First-principles data

| Formula | Symmetry | Case | Method | Wavenumber of the lowest-lying optical phonon at the Brillouin zone centre (negative if imaginary) [cm^-1] |
|---|---|---|---|---|
| wurtzite CdSe | P6₃mc | +2% [0001] uniaxial strain | bond-order (force field) | 56.53 |
| ZrTi3O8 | P2 | - | GFN1-xTB (tight binding) | 101.8 |
| B4 MgO | - | - | PET-OMAD-S (machine-learned potential) | 185.4 |
| MgCdZn2O4 | P-42m | - | SevenNet-0 (machine-learned potential) | 105.9 |
| WMoSe₄ | Pmmn | - | PBE+D3(BJ) | 27.95 |
| delta-WN | P-6m2 | - | CHGNet 0.3.0 (machine-learned potential) | 227.7 |
| Ca₂SnO₄ | Pbam | -1% [001] uniaxial strain | PET-MAD-S 1.6+D3(BJ) (machine-learned potential) | 106.4 |
| BaSrHfSnO₆ | Pmmm | - | MACE-MPA-0 (machine-learned potential) | -56.13 |